Simulation summary

a-InGaZnO4 (low density, 5.53 g/cc), O atom (bonded to 2 In, 1 Ga and 1 Zn; 2.62 Å from the defect) at interstitial H (charge -1; as a hydroxyl; nearest metals Zn at 2.4 Å, Ga at 2.4 Å, Ga at 2.5 Å, Ga at 2.6 Å and In at 2.7 Å) | r2SCAN (remark: not checked against measurements; a learned potential made the glass; metals trap two of the electrons, and in HSE06 such forms are almost never as stable as charge +1; includes a lasting rearrangement of the glass; without the cell's charged background, about 0.2 eV higher per unit of positive charge; with the core hole its sign may differ) | initial-state O 1s core-level shift (CLS) from the mean O binding energy in the defect-free film 0.77 eV | initial-state ΔBE(O 1s) vs. the same atom without the defect -0.09 eV